1. Li5Fe2Al3O10 (space group C2/m): r²SCAN+U E_form -2.6 eV/atom
2. RbAlS2 (space group C2/c): r²SCAN+rVV10 total magnetic moment per atom 0.0 μ_B/atom